We ran r2SCAN with spin–orbit coupling on electrons in the conduction band of rhombohedral K<sub>4</sub>PbF<sub>6</sub> (space group R-3c, no. 167) (remark: The electrons are so heavy that they may hop rather than move in bands, which the calculation assumes) and found that its Seebeck coefficient at 900 K (doping 1e+18 per cm³) is -806 μV/K, its Seebeck coefficient at 900 K (doping 1e+19 per cm³) is -608 μV/K, its Seebeck coefficient at 900 K (doping 1e+20 per cm³) is -408 μV/K and its Seebeck coefficient at 900 K (doping 1e+21 per cm³) is -203 μV/K.
When Y3NiAlS7 (space group P63) (at 300 K) is calculated with r²SCAN, the median free path (heat carriers) is 37 nm, the median speed (heat carriers) is 2.8 km/s and the median lifetime (heat carriers) is 10 ps.
When grumiplucite (Bi2HgS4) (space group C2/m) is calculated with r2SCAN and r2SCAN+rVV10, the static dielectric constant is 44.9.
When SrNi2O4 (space group P21/m) is calculated with r2SCAN+U, the rms displacement along one axis at 0 K (Sr) is 0.040 Å, the rms displacement along one axis at 0 K (Ni) is 0.035 Å and the rms displacement along one axis at 0 K (O) is 0.054 Å.
When orthorhombic Cr<sub>3</sub>BO<sub>6</sub> (space group Pnma, no. 62) is calculated with r2SCAN+U and HSE06, the electronic permittivity is 4.53, the ionic permittivity is 4.29, the refractive index is 2.13, the birefringence is 0.053, the reflectance below the gap is 0.130 and the electronic polarisability is 11.9 Å³ per formula unit.
When hole carriers in triclinic Rb<sub>4</sub>H<sub>4</sub>Te<sub>2</sub>O<sub>10</sub>·10H<sub>2</sub>O (space group P-1, no. 2) is calculated with r2SCAN with spin–orbit coupling (remark: The holes are so heavy that they may hop rather than move in bands, which the calculation assumes), the Seebeck coefficient at 300 K (doping 1e+18 per cm³) is 748 μV/K, the Seebeck coefficient at 300 K (doping 1e+19 per cm³) is 549 μV/K, the Seebeck coefficient at 300 K (doping 1e+20 per cm³) is 351 μV/K and the Seebeck coefficient at 300 K (doping 1e+21 per cm³) is 152 μV/K.
When YZnAsO (space group P4/nmm) (at 300 K) is calculated with r²SCAN, the median speed (heat carriers along the worst direction) is 2.7 km/s and the median lifetime (heat carriers along the worst direction) is 32 ps.
We ran r²SCAN on BaZr3O4F6 (space group Fm-3m) (at 600 K) and found that its frequency below which heat is carried in 100 nm grains (50%) is 68 cm-1 and its frequency below which heat is carried in 100 nm grains (90%) is 254 cm-1.
When monoclinic CsGdMo<sub>2</sub>O<sub>8</sub> (space group P2/c, no. 13) (T/K = 600) is calculated with r²SCAN, the median speed (heat carriers along the best direction) is 1.4 km/s and the median lifetime (heat carriers along the best direction) is 0.42 ps.
We ran r2SCAN with spin–orbit coupling on electrons in the conduction band of cubic Ag<sub>3</sub>PO<sub>4</sub> (space group P-43n, no. 218) (remark: The undoped crystal's own electrons and holes change the coefficient by 10 μV/K or more up to 10¹⁸ per cm³ at 600 K and up to 10¹⁹ at 900 K, and the second set's often at heavier doping and lower temperature too. Those values hang on the gap, and on giving electrons and holes the same relaxation time. r2SCAN usually makes a gap too narrow. HSE06 gives these bands a gap of 1.76 eV) and found that its Seebeck coefficient at 300 K (doping 1e+18 per cm³) is -377 μV/K, its Seebeck coefficient at 300 K (doping 1e+19 per cm³) is -189 μV/K and its Seebeck coefficient at 300 K (doping 1e+20 per cm³) is -58 μV/K.
We ran r²SCAN on tetragonal CaB<sub>2</sub>C<sub>2</sub> (space group I4/mcm, no. 140) (T/K = 600) and found that its lattice thermal conductivity within one 100 nm grain (a) is 23 W/(m K), its lattice thermal conductivity within one 100 nm grain (b) is 23 W/(m K) and its lattice thermal conductivity within one 100 nm grain (c) is 5.0 W/(m K).
We ran r²SCAN on rhombohedral CaAl<sub>2</sub>O(BO<sub>3</sub>)<sub>2</sub> (space group R-3c, no. 167) (T/K = 300) and found that its median free path (heat carriers) is 8.3 nm, its median speed (heat carriers) is 3.3 km/s and its median lifetime (heat carriers) is 2.3 ps.
When electrons in the conduction band of trigonal W<sub>3</sub>Se<sub>2</sub>S<sub>4</sub> (space group P3m1, no. 156) is calculated with HSE06 with spin–orbit coupling, the Seebeck coefficient at 600 K (doping 1e+18 per cm³) is -587 μV/K, the Seebeck coefficient at 600 K (doping 1e+19 per cm³) is -389 μV/K, the Seebeck coefficient at 600 K (doping 1e+20 per cm³) is -196 μV/K and the Seebeck coefficient at 600 K (doping 1e+21 per cm³) is -77 μV/K.
We ran r²SCAN on orthorhombic Cs<sub>2</sub>Al<sub>2</sub>As<sub>2</sub>O<sub>7</sub> (space group Imm2, no. 44) and found that its highest phonon frequency is 965 cm-1, its highest longitudinal phonon frequency at gamma is 965 cm-1, its mean phonon frequency is 360 cm-1, its Debye temperature of the mean phonon frequency is 691 K, its widest phonon gap is 52 cm-1 and its zero point energy is 67.0 meV/atom.
We ran r2SCAN+U on orthorhombic K<sub>2</sub>CrCl<sub>5</sub>·H<sub>2</sub>O (space group Pnma, no. 62) and found that its rms displacement at 298 K (K, a) is 0.194 Å, its rms displacement at 298 K (K, b) is 0.168 Å, its rms displacement at 298 K (K, c) is 0.193 Å, its rms displacement at 298 K (Cr, a) is 0.121 Å, its rms displacement at 298 K (Cr, b) is 0.124 Å and its rms displacement at 298 K (Cr, c) is 0.133 Å.
When triclinic BaSrSi<sub>4</sub>O<sub>4</sub>N<sub>4</sub> (space group P1, no. 1) is calculated with r²SCAN (remark: signs depend on the cell's orientation), the piezoelectric strain coefficient (d31) is 1.2 pC/N, the piezoelectric strain coefficient (d32) is -1.1 pC/N, the piezoelectric strain coefficient (d33) is -2.5 pC/N, the piezoelectric strain coefficient (d34) is -2.5 pC/N, the piezoelectric strain coefficient (d35) is 9.5 pC/N and the piezoelectric strain coefficient (d36) is -1.9 pC/N.
We ran r²SCAN on Nd2SiO5 (space group P21/c) (at 600 K) and found that its frequency below which heat is carried (50%) is 52 cm-1 and its frequency below which heat is carried (90%) is 199 cm-1.
When tetragonal EuCuTeF (space group P4/nmm, no. 129) is calculated with r²SCAN, the energy above hull is 37 meV/atom, the cohesive energy is 4.36 eV/atom, the density is 7.43 g/cm³ and the formation energy with spin-orbit coupling is -2.047 eV/atom.
We ran r²SCAN on monoclinic CaZrSi<sub>2</sub>O<sub>7</sub> (space group C2, no. 5) and found that its strongest infrared line is 920 cm-1, its strongest infrared line's intensity is 2197 km/mol, its total infrared intensity is 10694 km/mol and its highest polar longitudinal frequency is 1103 cm-1.
We ran r²SCAN on orthorhombic ScSbO<sub>4</sub> (space group Cmmm, no. 65) and found that its electron Frohlich coupling is 1.38, its electron polaron binding is 112 meV, its electron polaron mass is 0.48 m_e, its hole Frohlich coupling is 2.93, its hole polaron binding is 245 meV and its hole polaron mass is 3.2 m_e.
When InAlSnF6 (space group Cm) is calculated with r2SCAN and r2SCAN+rVV10, the largest Pockels coefficient is 7.63 pm/V, the largest n3r is 42.6 pm/V and the largest n3r over the permittivity along the field is 2.71 pm/V.
When monoclinic Y<sub>2</sub>MnFeO<sub>6</sub> (space group P2<sub>1</sub>/c, no. 14) is calculated with r2SCAN+U (remark: without LO-TO splitting), the highest zone-center phonon frequency is 638 cm⁻¹.
When triclinic Mg<sub>7</sub>FeSi<sub>4</sub>O<sub>16</sub> (space group P-1, no. 2) is calculated with r2SCAN+U, the isochoric specific heat at 298 K is 0.794 J/(g K).
We ran r²SCAN on RbBa2BiO5 (space group Immm) (at 300 K) and found that its median free path (heat carriers) is 7.4 nm, its median speed (heat carriers) is 2.2 km/s and its median lifetime (heat carriers) is 3.5 ps.